When Ca2SiO4 [P21/m] is calculated with PBEsol (remark: doubtful), the harmonic mean of the directional hole effective masses is 2.637 m₀.
When Ga3Se2S [P3m1, no. 156] ((0001) biaxial strain, ε = -1.5%) is calculated with TASK, the harmonic mean of the directional hole effective masses is 0.565 m₀.